formula, system, method, remark, result
Ag3Sn(001) (Pmmn)/BaSiF6(11-20) (R-3m) interface, -, r²SCAN+rVV10 with HSE06 band edges, this method failed a lab check: a barrier's change between two metals on one substrate, barrier height ΦBn 4.14 eV; barrier height ΦBp 6.17 eV
GaN covered by amorphous In2Si2O7, -, r²SCAN with hybrid band edges, a learned potential made the glass; this method failed a lab check: barrier for electrons, CBO (insulator relative to the semiconductor) 0.395 eV
HfNi2Si2 in contact with AlN(000-1), -, r²SCAN with HSE06 band edges, this method failed its lab check, barrier height ΦBn 2.22 eV; barrier height ΦBp 3.39 eV
InGaAs2 covered by amorphous Si0.7Y0.3O1.85, -, r²SCAN with hybrid band edges, a learned potential made the glass; this method failed its lab check, CBO (insulator relative to the semiconductor) 3.739 eV; VBO (semiconductor relative to the insulator) 3.553 eV
LaCd(110) (Pm-3m)/YInO3(11-20) (P63cm) interface, -, r²SCAN+rVV10 with HSE06 band edges, this method failed a lab check: a barrier's change between two metals on one substrate, barrier height ΦBn -0.13 eV; barrier height ΦBp 3.70 eV
Pr(0001) (P63/mmc)/BaMg2Sb2(0001) (P-3m1) interface, -, r²SCAN+rVV10 with HSE06 band edges, this method failed a lab check: a barrier's change between two metals on one substrate; 4f levels left out, barrier height ΦBn 0.27 eV; barrier height ΦBp 0.90 eV
NbSn2 in contact with Ge(110), -, r²SCAN with HSE06 band edges, this method failed its lab check, barrier height ΦBn 0.59 eV; barrier height ΦBp 0.06 eV
"Ta2Si in contact with Si(001), with segregated As", -, r²SCAN with HSE06 band edges, this method failed its lab check, barrier height ΦBn 0.29 eV; barrier height ΦBp 0.83 eV
PtSi(011) (Pnma)/AgAlTe2(110) (I-42d) interface, -, r²SCAN+rVV10 with HSE06 band edges, this method failed a lab check: a barrier's change between two metals on one substrate, barrier height ΦBn 1.10 eV; barrier height ΦBp 0.86 eV
Ti on CdSe(10-10), -, r²SCAN with HSE06 band edges, this method failed a lab check: a barrier's change between two contacts on one III–V crystal; this method failed a lab check: a barrier's change between two nitrides or other such compounds on Si or Ge, barrier height ΦBn -0.28 eV; barrier height ΦBp 1.70 eV
Sc substituting for Ti at the TiSi(101)/Si(001) interface, sheet concentration of 1.69×10¹⁴ atoms/cm², HSE06 hybrid DFT, an idealized interface; the same calculation in r2SCAN failed its lab check, "electron Schottky barrier height 0.59 eV; φB,p 0.57 eV"
P4/mbm Nb3Si2(110) on P21 Te2O5(001), -, r²SCAN+rVV10 with HSE06 band edges, this method failed a lab check: a barrier's change between two metals on one substrate, barrier height ΦBn 0.97 eV; barrier height ΦBp 2.37 eV
NbCrN in contact with BeTe(001), -, r²SCAN with HSE06 band edges, this method failed its lab check, barrier height ΦBn 1.91 eV; barrier height ΦBp 0.50 eV
I4/mcm CuAl2(110) on R-3 CaSnO3(0001), -, r²SCAN+rVV10 with HSE06 band edges, this method failed a lab check: a barrier's change between two metals on one substrate, barrier height ΦBn 0.19 eV; barrier height ΦBp 4.62 eV
ErAs in contact with AlGaN2(0001), -, r²SCAN with HSE06 band edges, this method failed its lab check; 4f levels left out, barrier height ΦBn 0.56 eV; barrier height ΦBp 3.63 eV
Fm-3m Ni(111) on P63/mmc TlInS2(0001), -, r²SCAN+rVV10 with HSE06 band edges, this method failed a lab check: a barrier's change between two metals on one substrate, barrier height ΦBn 0.08 eV; barrier height ΦBp 0.70 eV